crystal; symmetry; case; functional; ¹⁴N isotropic hyperfine coupling constant [MHz]; axial part b of the ¹⁴N hyperfine interaction (A∥ = a_iso + 2b) [MHz]; e²Qq/h (¹⁴N) [MHz]; atomic spin population (Voronoi partitioning) [electrons]
wurtzite AlN; P63mc; C on N's site next to Si on Al's site, charge +1, spin 1/2, about Cs symmetry, nucleus: N with 4 Al at 1.88 to 1.91 Å, 3.02 Å from the atom with the most spin, mean of 2 alike; DD-PBE0 on HSE06 geometries; 4.70; 2.77; 0.28; 0.050